Simulation summary

Task: estimate the GGA-PBEsol result for tetragonal RuIn$_{3}$ (P4$_{2}$/mnm, No. 136) (remark: doubtful: the gap is so narrow that the bands may be inverted).
Answer: mean electron mass 0.75 m_e

Q: What does r²SCAN give for As2GaAlN4 (P3m1) (remark: doubtful: the gap is so narrow that the bands may be inverted)?
A: The mean electron mass is 0.57 m_e.

Q: What does GGA-PBEsol give for Li2SbNbO6 (R-3) (-2% uniaxial strain along [11-20]) (remark: doubtful)?
A: The mean electron mass is 0.74 m_e.

Q: What does GGA-PBEsol give for In2Ga2AlP5 (Cm) (-1% biaxial strain in the (010) plane) (remark: doubtful)?
A: The mean electron mass is 0.37 m_e.

Q: What does LDA give for hexagonal GaB$_{5}$N$_{6}$ (P$\bar{6}$2m, No. 189) (-2.4% biaxial strain in the (11-20) plane, other dimensions held) (remark: doubtful)?
A: The mean electron mass is 0.92 m_e.

Q: What does LDA give for monoclinic scandium tantalate (P2$_{1}$, No. 4)?
A: The mean electron mass is 1.89 m_e.

Q: What does WC give for YTaO4 (Cmmm) (remark: doubtful)?
A: The mean electron mass is 0.84 m_e.

Task: estimate the GGA-PBE result for rhombohedral ScInGa$_{2}$O$_{6}$ (R3, No. 146) (+0.75% biaxial strain in the (0001) plane).
Answer: mean electron mass 0.30 m_e

Q: What does GFN1-xTB (tight binding) give for 19H-silicon carbide (P3m1, No. 156)?
A: The mean electron mass is 0.62 m_e.
Measurements on SiC (α, P63mc) find an electron mass of 0.6 m_e (averaged effective mass).

Q: What does GGA-PBE give for a 2D sheet of VReTe$_{4}$?
A: The mean electron mass is 0.80 m_e.

Q: What does LDA give for tetragonal barium copper sulfur fluoride (P4/nmm, No. 129) (on the lattice of BaCuSeF)?
A: The mean electron mass is 0.46 m_e.

Q: What does r²SCAN give for orthorhombic SnGeN$_{2}$ (Ima2, No. 46) (-0.75% biaxial strain in the (001) plane)?
A: The mean electron mass is 0.27 m_e.

Q: What does AM05 give for trigonal lanthanum aluminate (P$\bar{3}$m1, No. 164)?
A: The mean electron mass is 0.44 m_e.

Task: estimate the LDA result for monoclinic Ge$_{4}$S$_{2}$SeTe (Pm, No. 6) (+1% biaxial strain in the (001) plane).
Answer: mean electron mass 0.22 m_e

Q: What does GGA-PBEsol give for hexagonal cadmium sulfide (P6$_{3}$mc, No. 186)?
A: The mean electron mass is 0.11 m_e.
Measurements on CdS (phase not stated) find an electron mass of 0.2 m_e (isotropic).

Q: What does GGA-PBEsol give for rhombohedral LaLuAl$_{2}$O$_{6}$ (R32, No. 155)?
A: The mean electron mass is 1.57 m_e.

Q: What does LDA give for LaY5Al2O12 (Cm) (+1.12% shear strain between [001] and [010])?
A: The mean electron mass is 0.49 m_e.

Q: What does TPSS give for trigonal SnPBr (P3m1, No. 156)?
A: The mean electron mass is 0.42 m_e.

Task: estimate the GGA-PBE result for tetragonal lead titanate (+2% biaxial strain in the (110) plane, other dimensions held) (remark: doubtful: it relaxed to a cell whose proportions differ from the given one's by over 8%).
Answer: mean electron mass 1.07 m_e

Task: estimate the GGA-PBEsol result for tetragonal SrCaSn$_{2}$O$_{6}$ (P4/mmm, No. 123).
Answer: mean electron mass 0.21 m_e

Task: estimate the GGA-PBE result for rhombohedral BaSc$_{2}$HfO$_{6}$ (R32, No. 155).
Answer: mean electron mass 0.50 m_e

Q: What does r²SCAN give for orthorhombic Sr$_{2}$HfTiO$_{6}$ (Amm2, No. 38) (started as Amm2) (remark: doubtful)?
A: The mean electron mass is 2.87 m_e.

Task: estimate the GGA-PBEsol result for hexagonal Hf$_{2}$N$_{2}$S (P6$_{3}$/mmc, No. 194) (-1.5% biaxial strain in the (0001) plane).
Answer: mean electron mass 0.42 m_e

Task: estimate the SCAN result for tetragonal K$_{2}$ClBr (P4/mmm, No. 123).
Answer: mean electron mass 0.41 m_e